compound; space group; case; theory; remark; result
Cd2ZnS2Se (100); I-4m2; 4.1 Å thin film; PBEsol+D3; -; calculated electronic band gap 2.3 eV
La2O2Te (101); I4/mmm; 11.8 Å thin film; HSE06; -; calculated electronic band gap 2.1 eV
scheelite-type NaO4I (001); -; 8.8 Å thin film; PBEsol; -; calculated lowest direct bandgap 2.154 eV
ZrPtGe2 (100); Pmn21; 4.1 Å thin film; MS2; doubtful: it includes the strain energy of another functional's geometry; surface energy 1.4 J/m²